formula; symmetry; functional; remark; E_form [eV/atom]
Ca4Au2Se; P21/m; DFT-r2SCAN; -; -0.9
Zn3Hg4STe6; R3m; DFT-PBEsol; -; -0.2
Ba2Ca2SbBiSe; I4mm; DFT-PBEsol; -; -1.3
Fe8Co4GaGe3; P-43m; AM05; doubtful: it includes the strain energy of another functional's geometry; -0.2
Hf4SiC5; R3m; optB88-vdW; doubtful: it includes the strain energy of another functional's geometry; 0.1
LiAg3C4N4S4; P1; DFT-r2SCAN; doubtful: it includes the strain energy of another functional's geometry; 0.0
Sr4PdCuZn2; P-6; vdW-DF3-opt2; doubtful: it includes the strain energy of another functional's geometry; -0.3
Cd4SSeTe2; C2/m; PET-OMat-S (machine-learned potential); -; -0.4
Zr2C (dizirconium carbide); P-3m1; TPSS; doubtful: it includes the strain energy of another functional's geometry; -0.7
KZn4As3; P4/mmm; DFT-r2SCAN; -; -0.4
C2H12In2N2; P21/c; PBEsol+D3(BJ); doubtful: it includes the strain energy of another functional's geometry; -0.1
Na2InAlS4; I-4; DFT-PBEsol; -; -1.0